Computed values

B2GP-PLYP-D3(BJ)//ωB97X-D3(BJ) run on gaseous Fe(CO)2, name: dicarbonyliron (remark: not checked against measurements; the double hybrid and the other functionals disagree; a ground state's spin is unsure; spin-contaminated) finished: anion vertical detachment energy = 0.21 eV
B2GP-PLYP-D3(BJ)//ωB97X-D3(BJ) run on gaseous Si(CH2Ph)F3, name: (benzyl)trifluorosilane (remark: not checked against measurements; the ion is at best metastable) finished: anion vertical detachment energy = 1.43 eV
r2SCAN-D4//ωB97X-D3(BJ) run on gaseous SiHMeCl2, name: dichloro(methyl)silane (remark: not checked against measurements; the ion is at best metastable) finished: anion vertical detachment energy = 2.39 eV
PBE0-D3(BJ)//ωB97X-D3(BJ) run on gaseous FeCpEt(CO), name: carbonyl(cyclopentadienyl)(ethyl)iron (remark: not checked against measurements) finished: vertical detachment energy (VDE) of the structurally rearranged anion = 1.06 eV
ωB97M-V//ωB97X-D3(BJ) run on gaseous Ni(iPr-amd), name: (N,N'-diisopropylacetamidinato)nickel (remark: not checked against measurements; spin-contaminated; lacks the spin-orbit correction; not a one-electron transition, so may not be a spectrum's first strong band) finished: vertical detachment energy (VDE) of the structurally rearranged anion = 1.38 eV
r2SCAN-D4//ωB97X-D3(BJ) run on gaseous Fe(CO)2(NO)2, name: dicarbonyldinitrosyliron (remark: not checked against measurements; not a one-electron transition, so may not be a spectrum's first strong band) finished: anion vertical detachment energy = 2.53 eV
r2SCAN-D4//ωB97X-D3(BJ) run on gaseous IrCp(CO)(CNMe), name: carbonyl(cyclopentadienyl)(methyl isocyanide)iridium (remark: not checked against measurements; the ion is at best metastable) finished: anion vertical detachment energy = 1.28 eV
PBE0-D3(BJ)//ωB97X-D3(BJ) run on gaseous AcOnBu, name: butyl acetate (remark: not checked against measurements; not a one-electron transition, so may not be a spectrum's first strong band; the ion is at best metastable) finished: vertical electron detachment energy of the weakly bound anionic fragment complex = 3.48 eV
ωB97M-V//ωB97X-D3(BJ) run on gaseous 1,3-C4F6, name: hexafluoro-1,3-butadiene (remark: not checked against measurements) finished: anion vertical detachment energy = 1.84 eV
PBE0-D3(BJ)//ωB97X-D3(BJ) run on gaseous SiBr(NMe2)3, name: bromotris(dimethylamino)silane (remark: not checked against measurements; the ion is at best metastable) finished: anion vertical detachment energy = 1.78 eV
B2GP-PLYP-D3(BJ)//ωB97X-D3(BJ) run on gaseous Ir(NH3), name: ammineiridium (remark: not checked against measurements) finished: vertical electron detachment energy of the weakly bound anionic fragment complex = 1.76 eV
PBE0-D3(BJ)//ωB97X-D3(BJ) run on gaseous CuCp(CNMe), name: (cyclopentadienyl)(methyl isocyanide)copper (remark: not checked against measurements; the ion is at best metastable) finished: anion vertical detachment energy = 1.13 eV